Simulation summary

Formula	Symmetry	System	Theory	Remark	Result	measured
orthorhombic molybdenum hemicarbide	-	(1 1 1) facet	the study of adsorption in HSE06 (starting from r2SCAN's structures)	-	HSE06 ΔE_ads(H) -1.05 eV; HSE06 ΔE_ads(Cl) -2.41 eV; HSE06 adsorption energy difference ΔE_H* − ΔE_Cl* 1.36 eV	-
BeN4Si2Zn	No. 82	(1 1 2) facet	r2SCAN+rVV10	may be polar	surface energy per unit area 3.3 J/m²	-
La2FeO5	P21/c	-	DFT-HSE06	-	formation energy per atom -2.8 eV per atom	-
cubic calcium zirconium trioxide	-	-	DFT-r2SCAN	-	rigidity modulus 91 GPa; Young's modulus 231 GPa	CaZrO3 (Pnma): Young's modulus 180 GPa (ceramic)
CdLa3	No. 221	-	DFT-r2SCAN	-	computed bandgap 0.0 eV	-
BrHg27S26	No. 216	-	r2SCAN, harmonic	-	r2SCAN frequency of the lowest optical mode at Γ (negative values denote imaginary frequencies) 18 1/cm; r2SCAN maximum zone-center phonon frequency without the nonanalytic correction 280 1/cm; highest lattice vibrational frequency from the r2SCAN meta-GGA 294 1/cm	-
Co2O4Sr	No. 11	-	DFT-r2SCAN	-	computed bandgap 0.6 eV	-
Al3As4Ga	No. 215	-	G0W0@r2SCAN (with r2SCAN's spin-orbit coupling added)	-	computed G0W0+SOC direct band gap 2.27 eV; lowest direct bandgap relative to the fundamental bandgap (one-shot GW with spin-orbit interaction) 0.19 eV	-
AlIr2Mg	No. 225	-	DFT-r2SCAN	-	V/N 14 A^3/atom	-
Lu2MnO6Ti	No. 14	-	r2SCAN+U	-	formation energy per atom -3.4 eV per atom	-
Hf4N	Pm-3m	(111) surface, slab: large	DFT-r2SCAN	-	energy of fluorine adsorption with the regularized-restored SCAN (r²SCAN) functional -3.072 eV	-
HgGa4Sb4Te	R3m	interstitial Mg	a hydrogen-like model (on r2SCAN's band mass)	a hydrogen-like estimate	donor ionization energy ΔE_D from the conduction band edge 0.00 eV; deepest defect energy level (above the VBM or below the CBM, whichever is closer) 0.01 eV	-
O6ReTa	No. 11	-	r2SCAN+rVV10	-	bulk modulus B 52 GPa	-
hafnium monosilicide	No. 63	-	DFT-r2SCAN	-	average vacancy-set energy 2.06 eV	-
Dy3Se4	No. 220	(1 1 1) facet	r2SCAN+rVV10	perhaps lowered by a distortion	surface energy per unit area 0.8 J/m²	-
InO24Sc7Y8	No. 2	(2 0 -3) facet	DFT-r2SCAN	-	surface energy per unit area 1.4 J/m²	-
rhombohedral C60 polymer (carbon)	-	copper on a lattice site (CuC)	r2SCAN+rVV10, against HSE06's band edges	-	donor ionization energy ΔE_D from the conduction band edge 0.92 eV; acceptor level above the VBM 1.17 eV; deepest defect energy level (above the VBM or below the CBM, whichever is closer) 0.40 eV	-
Co3Mg4O32P8SnSr4	No. 1	-	r2SCAN+U	-	formation energy per atom -2.7 eV per atom	-
As2Pt2Sr	No. 14	-	r2SCAN+rVV10	-	rigidity modulus 35 GPa; Young's modulus 94 GPa	-
dysprosium orthovanadate	No. 141	(1 0 0) facet	r2SCAN+rVV10	4f levels left out	semilocal electron affinity χ = E_vac − E_C 4.68 eV; ionisation energy I at the semilocal level 8.02 eV	-
tetradecafluoropentacene	No. 12	substitutional boron impurity at the carbon site (BC)	the study of a defect (r2SCAN+rVV10, against HSE06's band edges)	-	E_f(defect) at E_F = (E_V + E_C)/2 for the most favorable chemical potentials 3.11 eV	-
3R-niobium(IV) selenide	-	-	r2SCAN+rVV10	the magnetic order is undecided	maximum on-site magnetic moment 0.54 Bohr magnetons; saturation magnetization 0.15 T; unsigned degree of spin polarisation at E_F 70 %; energy gain of the FM state over the most stable alternative spin configuration 1 meV per magnetic atom	-
Ag2GeMgO4	No. 7	-	DFT-HSE06	-	computed E_g (direct) 2.29 eV; computed E_g^SOC 2.11 eV; mass density 5.59 g/cm³; E_hull (compound itself excluded from the hull) 15 meV/atom	-
Y2Si3O3N4	P21	-	DFT-r2SCAN	-	computed bandgap 3.8 eV	-